formula, space group, method, result
MnC4H4O4·4H2O, P-1, r2SCAN+U+rVV10 shifted to the HSE06 gap, "refractive index n at 50° from [010] (λ = 589 nm) 1.51; refractive index n at 53° from [010] (λ = 589 nm) 1.60; refractive index (589 nm, 28° from c) 1.67"
Mg2AlTaN4, Pmn21, r2SCAN shifted to the HSE06 gap, "refractive index for 589 nm light polarised parallel to the a-axis 2.23; n (E ∥ b, λ = 589 nm) 2.19; c-axis refractive index at 589 nm 2.27"
C18H16N2PtS2, Cc, r2SCAN+rVV10 shifted to the HSE06 gap, "refractive index (589 nm, 9° from c) 1.75; n (E ∥ b, λ = 589 nm) 2.27; refractive index at 589 nm nearly normal to the bc plane 2.38"
Na2CaRuCl8, P2/m, r2SCAN+rVV10 shifted to the HSE06 gap, "n (E ∥ b, λ = 589 nm) 2.03; refractive index (589 nm, 15° from c) 2.08; n(589 nm) at 16° from the a axis 2.84"
W6PCl17, C2, r2SCAN+U+rVV10 shifted to the HSE06 gap, "c-axis refractive index at 589 nm 2.31; n (E ∥ b, λ = 589 nm) 2.66; refractive index at 589 nm normal to the bc plane 2.94"
Li2Cr(PO4)2, Cc, r2SCAN+U shifted to the HSE06 gap, "refractive index (589 nm, 40° from c) 1.81; n(589 nm) at 31° from the a axis 2.17; n (E ∥ b, λ = 589 nm) 2.33"
BaNd2ZnO5, I4/mcm, r2SCAN shifted to the HSE06 gap, n_o(589 nm) 2.08; c-axis refractive index at 589 nm 2.06
Na3Ce2ZrSe6, C2/m, r2SCAN+rVV10 shifted to the HSE06 gap, "n (E ∥ b, λ = 589 nm) 2.06; refractive index (589 nm, 38° from c) 2.43; n(589 nm) at 20° from the a axis 2.60"
Li2TiSe3, C2/m, r2SCAN shifted to the HSE06 gap, "n (E ∥ b, λ = 589 nm) 2.61; n(589 nm) at 4° from the a axis 2.65; refractive index approximately perpendicular to (001) at a wavelength of 589 nm 3.38"
YMnPaO6, P312, r2SCAN+U shifted to the HSE06 gap, n_o(589 nm) 2.37; c-axis refractive index at 589 nm 2.36
phosphorus nitride imide (PN2H), P212121, r2SCAN shifted to the HSE06 gap, "refractive index for 589 nm light polarised parallel to the a-axis 1.93; n (E ∥ b, λ = 589 nm) 1.85; c-axis refractive index at 589 nm 1.86"
C22H24Cd2N6O14, P-1, r2SCAN+rVV10 shifted to the HSE06 gap, "n(589 nm) at 25° from the a axis 1.53; refractive index (589 nm, 44° from c) 1.88; refractive index (589 nm, 58° from c) 1.91"